crystal & case & functional & remark & net growth per cycle (GPC) of Rh at 100 °C [atoms/nm²] \\
\hline
ABC-type thermal Rh ALD on Rh(111) (A = Rh(cod)Cp, B = O$_2$, C = CH$_3$OH) & doses: 10 Pa for 2 s then 100 Pa for 10 s then 100 Pa for 10 s, with 5 s purges, cod: 1,5-cyclooctadiene & a mean-field microkinetic model on rev-vdW-DF2 (worse than guessing on published processes) & this model missed its lab check; the model has no sink for the precursor's carbon, so any that stays limits growth; no growth of Rh, with solid C favoured; that may be false, as this functional puts deposition too far uphill & 0.00 \\